Simulation summary

- low-cristobalite SiO2 (101) facet terminated by single silanols at 4.9/nm², C atom (in C3MnO3; bonded to O and Mn; one of 3 alike) of the adsorbed product of the step O-H* + Mn(MeCp)(CO)3 → O-Mn(CO)3* + MeCpH, at a coverage of 0.61/nm²: r²SCAN ΔSCF on r²SCAN+rVV10 geometries (remark: not checked against measurements; the product may have lower forms; less sure, as electrons probably drifted into a level that the hole pulls down) core-level C 1s binding-energy shift (relative to C bonded to O and Mn in gaseous Mn(MeCp)(CO)3) 0.24 eV, final-state (screening) part of the C 1s shift (relative to C bonded to O and Mn in gaseous Mn(MeCp)(CO)3) -0.44 eV